First-principles data

At the WC level, the (100) Pt2GeSi surface (space group Pmma, orthorhombic) (9.9 Å thick film) shows an electron work function of 4.86 eV. At the PBEsol level, WMoSi4 (space group Imma) shows a lattice parameter a of 4.521 angstrom, a length of lattice vector b of 7.818 angstrom, a length of lattice vector c of 9.042 angstrom, a D_calc of 8.150 g cm⁻³, a mean distance to the closest neighbouring atom of 2.589 angstrom and a minimum distance between any two atoms of 2.578 angstrom. At the PBEsol level, Ca-site Pb in CaNiH3 (space group Pm-3m, cubic) (1 of 8 replaced) shows a density of electronic states g(E) within roughly 0.4 eV on either side of the Fermi level of 0.177 states/eV per atom. According to PBEsol, the (100) InScO3 surface (space group C2/m, monoclinic) (23.0 Å thick film) has a VBM depth below vacuum of 6.20 eV.